Compound	Symmetry	Method	Remark	CBM effective mass [m_0]
Ag3TeSeS2F	Cm	LDA	doubtful	0.40
CsRb3Pd2Se4	Cm	PBEsol	-	0.66
La8P8Se7S	Pm	PBEsol	-	0.34
CuGaOS	P21/c	r²SCAN+rVV10	-	0.18
RuSn4P4	P1	r2SCAN	-	0.25
Cs2CdGeS3O	P1	PBEsol	-	0.40
BeRb4P2	R-3m	r2SCAN	-	0.32
GaAlIn10P12	Cm	MVS	-	0.17